Computed values

## ScTaO<sub>4</sub> (scandium orthotantalate) (No. 115)
LDA results
remark: doubtful
m<sub>e</sub>*: 0.62 m₀

## CoCuGeSi (Pmc21), -1.2% uniaxial strain along [010]
PBEsol results
density of states within about 0.2 eV of the Fermi energy: 0.306 states/eV per atom
energy difference ΔE with respect to the unstrained lattice: 0.865 meV per atom
uniaxial stress (tension positive): -1.605 GPa